compound & space group & theory & remark & result \\
\hline
AlAs2In & P3m1, no. 156 & r²SCAN+D3(BJ)-ATM & - & mean atomic volume 25.3 Å^3/atom \\
AgIr8 & I4/mmm, no. 139 & rSCAN & - & computed bandgap 0.00 eV \\
INiO3Sr2 & P4/nmm, no. 129 & PET-OMat-S (machine-learned potential) & without LO-TO splitting & top zone-centre optical mode 509 cm⁻¹ \\
Mo5Sb4 & I4/m, no. 87 & MACE-MPA-0 (machine-learned potential) & - & Hill shear modulus 51.59 GPa; E_VRH 134.1 GPa; second-order elastic constant C11 164.9 GPa; second-order elastic constant C12 103.5 GPa; second-order elastic constant C13 82.55 GPa; second-order elastic constant C33 146.0 GPa \\